- MgTaIr₂ (P4/mmm, #123): r²SCAN formation energy per atom -0.60 eV/atom
- HfTiMo2N2 (Pm), +2.25% shear strain between [001] and [010]: r²SCAN density of states N(E) averaged over approximately E_F ± 0.2 eV 0.428 states/eV per atom, strain energy E_s 3.269 meV/atom, tangential stress 3.655 GPa
- YInMn₂O₇ (Imma, #74): r²SCAN+rVV10 direction-averaged hole mass m_h (harmonic mean) 2.261 m_e, maximum site-projected spin moment 2.692 Bohr magnetons
- LiClF (I4/mmm, #139): PBEsol+D3 average volume per atom 14.3 Å³ per atom
- B2 PuS: SevenNet-0 (machine-learned potential) shear modulus (VRH average) 25.97 GPa, Hill-averaged Young's modulus 71.30 GPa, second-order elastic constant C11 134.3 GPa, second-order elastic constant C12 73.13 GPa, second-order elastic constant C44 23.28 GPa, ν_H 0.373
- NaIn4I5 (R-3m): HSE calculated band gap E_g 1.97 eV
- BaAl₂Ti₂O₈ (P3̄, #147): HSE (remark: doubtful: it includes the strain energy of another functional's geometry) formation energy per atom -3.24 eV/atom
- Al₄C₂SSe (I4̄, #82): RPA@r²SCAN formation energy per atom -0.75 eV/atom